According to r2SCAN+U, monoclinic Ca3V2O7 (space group No. 8) has a hole effective mass at 44° from the c axis of 2.6 m₀ and a valence-band hole effective mass at an angle of 44° to the reciprocal axis a* of 27 m₀.
At the r2SCAN meta-GGA level, triclinic Sc4Hf3O12 (space group No. 1) shows an effective mass of holes in a direction inclined at 23° to [10−1] of 5.6 m₀, an effective mass of holes at 21° to the ac-plane normal of 7.6 m₀ and an effective mass of holes in a direction inclined at 30° to [1−11] of 10 m₀.